Computed values

Compound & Space group & Method & Calculated E$_{g}$ [eV] \\
\hline
Pd6HfSn & Fm-3m & DFT (LDA) & 0.00 \\
NbTi3C2N2 & I4/mmm & HISS & 0.00 \\